formula, symmetry, method, result
La6Bi3Sb2Se, C2/m, r2SCAN+rVV10, computed band gap with spin-orbit coupling 0.00 eV
Rb5(HF2)F4·2H2O, Pccn, r2SCAN shifted to the HSE06 gap, onset of direct absorption at 1 per μm 7.91 eV; computed onset above band gap 0.38 eV; onset of direct absorption at 10 per μm 9.19 eV; direct absorption at 589 nm 0.00 per μm; efficiency of an ideal solar cell 0.5 μm thick by direct absorption 0.0 %